Q: What does r²SCAN give for Lu$_{3}$Sc$_{3}$Ru$_{4}$Al$_{2}$ (I4/mmm, #139)?
A: The formation energy is -0.57 eV per atom.

Q: What does PBEsol+SOC give for a (001) slab of europium dihydride (EuH$_{2}$) (Pnma, #62) (10.4 Å film)?
A: The largest spin moment on one atom is 6.580 μB and the largest orbital moment on one atom, in size is 0.272 μB.

Q: What does OFR2 give for a Zr-on-Hf substitution (9-fold site) in Hf$_{2}$MoPtSi$_{2}$ (Pmn2$_{1}$, #31) (1 in 8) (remark: doubtful: it includes the strain energy of another functional's geometry)?
A: The substitution energy is -0.18 eV.

Task: estimate the r²SCAN result for Mo$_{5}$Ag (C2/m, #12).
Answer: lattice constant a 9.465 Å, lattice constant b 4.485 Å, lattice constant c 5.509 Å, density 10.25 g/cm³, mean distance to the nearest neighbour 2.679 Å and β of the conventional cell 125.5 °

Task: estimate the HSE06 result for a (100)-oriented RbCrI$_{3}$ surface (C2/m, #12) (6.8 Å film) (remark: doubtful: the cell's symmetry or starting geometry may have kept it from a lower structure).
Answer: ionization potential 4.66 eV

Task: estimate the r²SCAN result for a (110)-oriented CrMn$_{2}$C surface (Cmcm, #63) (12.6 Å film) (remark: doubtful).
Answer: net magnetic moment 1.02 μB per atom

Q: What does PET-OMat-S+D3(BJ) (machine-learned potential) give for In$_{2}$Al$_{2}$BAs$_{2}$P$_{3}$ (Cm, #8)?
A: The bulk modulus is 79 GPa.

Task: estimate the HSE06 result for a Nb-on-Hf substitution in HfIrCu$_{4}$ (F$\bar{4}$3m, #216) (1 in 4).
Answer: density of states within about 0.4 eV of the Fermi level 0.446 states/eV per atom

Task: estimate the optB88-vdW result for a neutral Ti vacancy in ZrTiSn (P31m) (27-atom cell, from the pure elements) (remark: doubtful: it includes the strain energy of another functional's geometry).
Answer: formation energy 1.39 eV

Task: estimate the rVV10 result for an ultrathin sheet of Ga$_{2}$SeS (Pm, #6) (2 layers).
Answer: ionization potential 5.79 eV

Q: What does GGA-PBEsol give for the neutral Al vacancy (next to 4 Ag and 6 Al) in YAg$_{5}$Al$_{7}$ (C2, #5) (26-atom cell, from the pure elements)?
A: The formation energy is 0.68 eV.

Task: estimate the PET-OMat-S (machine-learned potential) result for LaScCuNi$_{3}$ (P3m1, #156).
Answer: formation energy -0.31 eV per atom